DFT results

PBEsol predicts that cubic AcIn3 (Pm-3m, no. 221) has an average volume per atom of 28.3 A^3/atom.
HSE06 predicts that SrTa2O6 (P-31m) has a total (electronic + ionic) dielectric constant of 16.3. In experiments on SrTa2O6 (phase not stated), the static permittivity is 110.
r²SCAN predicts that triclinic CuNb3O8 (P-1, no. 2) has a total magnetic moment per atom of 0.00 Bohr magnetons per atom.
r²SCAN gives rhombohedral Ta3C2S2 (R-3m, no. 166) a spin polarization P of the electric current (P < 0 for minority spin) of 0.00 %, a smallest principal plasma frequency of 2.26 eV, a largest principal plasma frequency of 3.33 eV, a ρ × λ of 18.8 10⁻¹⁶ Ω m², a resistivity times electron mean free path along the axis where the product is smallest of 14.9 10⁻¹⁶ Ω m² and a worst-axis ρλ product of 40.0 10⁻¹⁶ Ω m².
r²SCAN gives Rh3B2 (R-3c) a bulk modulus B0 of 237 GPa.
Meep, on r2SCAN with the gap of HSE06 gives monoclinic Tl2Ti2O7 (P21/c, no. 14) a wire-grid polarizer extinction ratio at 248 nm of 42.5 dB and a wire-grid transmission for the passed polarisation at 248 nm of 38 %.
r²SCAN gives the orthorhombic Ca2Pd2Zn (112) surface (Immm, no. 71) a surface energy σ of 0.89 J m-2.
r²SCAN predicts that the tetragonal lithium thiophosphate (114) surface (I-42m, no. 121) has a surface energy σ of 0.41 J m-2.
r²SCAN gives the (01-18) surface of LuScPdB3C3Bi (R3) a surface energy σ of 1.57 J m-2.
r²SCAN predicts that trigonal K2F (P-3m1, no. 164) has an average volume per atom of 32.5 A^3/atom.
r2SCAN+U predicts that tetragonal MgMnVF6 (P42nm, no. 102) has a bulk modulus B0 of 102 GPa.
r²SCAN predicts that cubic Cs6ZnTl6Ge6 (Pa-3, no. 205) has a ρ_calc of 5.13 g/cm3, an energy relative to competing phases of 68 meV atom⁻¹ and a cohesive energy of 2.32 eV per atom.
r²SCAN predicts that monoclinic lithium metaborate (P21, no. 4) has a shear modulus of elasticity of 32 GPa and a Young's modulus of 81 GPa.
r2SCAN+rVV10 gives tetragonal CdIn2SnP4 (I-4, no. 82) a shear modulus of elasticity of 32 GPa and a Young's modulus of 84 GPa.
r2SCAN+U predicts that TiV2O7 (Pbca) has an average volume per atom of 16.0 A^3/atom.
r2SCAN+rVV10 with the gap of HSE06, with independent particles gives tetragonal NaInTe2 (I-42d, no. 122) a film extinction coefficient at 248 nm of 1.63 and an index of refraction of the film at 248 nm of 2.66.
r²SCAN gives the (103) surface of LaPtAl3 (I4mm) a surface energy σ of 1.41 J m-2.
r²SCAN gives MgZnO2 (P3m1) (temperature: 300) a largest principal value of the r2SCAN BTE lattice thermal conductivity tensor at 300 K of 50.03 W/(m·K), an average LTC at 300 K excluding isotope scattering, from r2SCAN Boltzmann transport calculations of 49.18 W/(m·K), a Γ_4ph/Γ_total of heat-carrying phonons at 300 K (r2SCAN, BTE) of 6.9 %, a thermal-conductivity-weighted median phonon mean free path at 300 K from r2SCAN BTE calculations of 80.1 nm, a κL along a at 300 K (BTE, r2SCAN) of 50.03 W/(m·K) and a b-axis lattice thermal conductivity at 300 K from the Boltzmann transport equation with r2SCAN of 50.03 W/(m·K).
r²SCAN predicts that tetragonal Ca3Ta2O8 (I41/a, no. 88) has an average volume per atom of 13.1 A^3/atom.
Boltzmann equation in r2SCAN gives tetragonal Cs2PbSi (I41/a, no. 88) (temperature: 300) an average κL (r2SCAN, 300 K) of 0.22 W/(m·K), a smallest principal value of the lattice thermal conductivity tensor at 300 K from the Boltzmann transport equation with r²SCAN of 0.20 W/(m·K), a r2SCAN Boltzmann-transport lattice thermal conductivity anisotropy (highest/lowest direction) at 300 K of 1.11, a r2SCAN Boltzmann-equation mean phonon linewidth relative to frequency at 300 K of 5.51 % and a coherence fraction κC/(κP + κC) at 300 K from r2SCAN BTE calculations of 39.19 %.
HSE06 predicts that tetragonal ZnSi7P2 (P-4m2, no. 115) has a ΔEf of -0.13 eV per atom.
G0W0 from r2SCAN, with spin-orbit coupling where it matters, averaged at 300 K, over all directions predicts that thiogallate-type cadmium thioaluminate has a ⟨mh*⟩ (G₀W₀) of 2.40 m_0.
G0W0 from r2SCAN gives cubic Ba2BiZnO6 (Fm-3m, no. 225) a band narrowing at EF from r2SCAN to G0W0 of 3 %, an occupied band width W_occ (G0W0 starting from r²SCAN) of 5.65 eV and a quasiparticle renormalization factor Z at EF from G₀W₀ on top of r²SCAN of 0.52.
r2SCAN0 predicts that tetragonal HgSiO3 (I-4, no. 82) has a total magnetic moment per atom of 0.00 Bohr magnetons per atom.
r2SCAN+rVV10 gives ScBr3 (R-3) a total magnetic moment per atom of 0.00 Bohr magnetons per atom.
r2SCAN+D4 gives the tetragonal YHf (110) surface (P4/nmm, no. 129) a work function Φ of 3.23 eV.
r²SCAN predicts that monoclinic ZrNb2C3 (C2/m, no. 12) has a bulk modulus B0 of 284 GPa.
HSE06 gives monoclinic Ge5P6 (C2/m, no. 12) a computed direct band gap of 1.63 eV, a ρ_calc of 3.21 g/cm3 and an energy relative to competing phases of 11 meV atom⁻¹.
r2SCAN+rVV10 predicts that the monoclinic ordered ZrSe2.5S0.5 (10-2) surface (Pm, no. 6) has a surface energy σ of 0.36 J m-2.
Boltzmann equation in PET-MAD, on a structure that the potential relaxed and DFT didn't predicts that rhombohedral ordered MgSe0.5S0.5 (R3m, no. 160) (temperature: 300) has a MLIP-BTE fraction of phonon thermal conductivity arising from intermode tunneling at 300 K of 0.54 %, a relative contribution of four-phonon processes to the scattering of heat-carrying modes at 300 K, from the Boltzmann transport equation with a machine-learned potential of 10.4 %, a mean free path above which phonons carry half of the heat at 300 K (Boltzmann transport, machine-learned potential) of 83.0 nm, a κL along a at 300 K (MLIP, BTE) of 24.10 W/(m·K), a phononic thermal conductivity κph parallel to the crystallographic b axis at 300 K from the BTE with a machine learning potential (MLP) of 24.10 W/(m·K) and a κL along c at 300 K (MLIP-BTE) of 16.35 W/(m·K).
r2SCAN+rVV10 gives orthorhombic Cu2MgSe6 (Pnnm, no. 58) a ΔEf of -0.39 eV per atom.
r²SCAN predicts that the tetragonal WRe (001) surface (P4/nmm, no. 129) has a work function Φ of 4.20 eV.